Computed values

[PBEsol] ScCoGeC (Pmc2_1): formation enthalpy = -0.09 eV per atom
[r2SCAN] BaAgIn6 (P4/mmm): formation enthalpy = -0.35 eV per atom
[HSE06] InSbF6 (C2/m): formation enthalpy = -2.47 eV per atom
[optPBE-vdW] Ni4Sn3Sb (C2/m) (remark: doubtful: it includes the strain energy of another functional's geometry): formation enthalpy = -0.23 eV per atom
[MACE-MPA-0 (machine-learned potential)] TaNb11 (Immm): formation enthalpy = 0.00 eV per atom
[r²SCAN+D3(BJ)] C10H4Cl2N4Te4 (P2_1/c): formation enthalpy = 0.16 eV per atom
[r2SCAN] MgZnGa (I4mm): formation enthalpy = 0.00 eV per atom
[PBEsol] FeCo3Ni2 (Amm2): formation enthalpy = 0.01 eV per atom
[SevenNet-l3i5 (machine-learned potential)] LuSc3C3 (Cc): formation enthalpy = -0.49 eV per atom
[rVV10] C10H18Br2N4Te2Sn (P-1): formation enthalpy = -0.15 eV per atom
[HSE06] HfPd6Ge6 (P6/mmm) (remark: doubtful: it includes the strain energy of another functional's geometry): formation enthalpy = -0.46 eV per atom
[r2SCAN] Cu2MgGeS2Te2 (C2): formation enthalpy = -0.51 eV per atom
[PBEsol] Ga7P3As3Sb (Imm2): formation enthalpy = -0.29 eV per atom
[vdW-DF2] B2 plutonium monosulfide: formation enthalpy = -1.76 eV per atom [measured: PuS (Fm-3m): formation enthalpy -105 kcal/mol (298 K)]
[BLYP] TaWCo3 (Cc) (remark: doubtful: it includes the strain energy of another functional's geometry): formation enthalpy = -0.02 eV per atom
[MS-B86bl] YAgO3 (R-3c): formation enthalpy = -1.54 eV per atom